{"compound": "β-tin(IV) nitride", "method": "r2SCAN+rVV10", "calculated minimum direct band gap [eV]": 0.498, "experimental value": "Sn3N4 (γ, spinel, Fd-3m): band gap 1.55 eV"}